Calculated properties

Calculations on Li2ZnSiC2 (I-42d, no. 122) with DD-r2SCANH with spin-orbit coupling yield an energy by which the lowest direct gap exceeds the band gap with the DD-r2SCANH functional of 0.00 eV.

With r2SCAN meta-GGA, we obtain for Al2Si2O7 (P21/c, no. 14) a shear modulus μ of 122 GPa and a Young's modulus of 300 GPa.

With r2SCAN+rVV10, we obtain for ordered GaW1.5Mo1.5Te3 (P-6, no. 174) an E_form of -0.1 eV per atom.

With r2SCAN meta-GGA, we obtain for a (100)-oriented surface of KB3CN2 (Amm2, no. 38) (remark: may be polar) a surface energy of 0.7 J m⁻².

Calculations on Pt9As8 (Fm-3m, no. 225) with r2SCAN+rVV10 yield a crystallographic density Dx of 11.81 g/cc, an energy relative to competing phases of 114 meV atom⁻¹, a cohesion energy of 4.99 eV per atom and a density of states at the Fermi level of 0.36 per eV per atom.

With r2SCAN meta-GGA, we obtain for Sc2RuPd (Pmma, no. 51) a magnetic moment per atom of 0.0 μB/atom.

With r2SCAN meta-GGA, we obtain for Ni3RhPt2 (P2/m, no. 10) a bulk elastic modulus of 222 GPa.

With HSE06+D3, we obtain for Rb2SeS4 (C2, no. 5) an E_form of -0.7 eV per atom.

Calculations on CaMg2Ni9 (R-3m, no. 166) with r2SCAN meta-GGA yield a volume per atom of 13 Å³ per atom.

Calculations on BaPdGe (P213) with r2SCAN meta-GGA yield a bulk elastic modulus of 62 GPa.

Calculations on Al8O7Cl8 (Cmm2, no. 35) with r2SCAN+rVV10 yield a crystallographic density Dx of 2.89 g/cc, an energy relative to competing phases of 78 meV atom⁻¹ and a cohesion energy of 5.12 eV per atom.

With r2SCANh, we obtain for Cu15IrB16S32 (P-4, no. 81) an E_form of -0.4 eV per atom.